LDA gives La1 Ni1 Si1 in I4$_{1}$md ((001) in-plane biaxial strain of -1%) a strain normal to the (001) plane of 0.998 %.
GGA-PBE gives DyPtBi in F-43m (+1% biaxial strain in the (001) plane) (remark: doubtful: the cells may be in different spin or electronic states, so their differences needn't come from the stated change) a strain normal to the (001) plane of -0.886 %.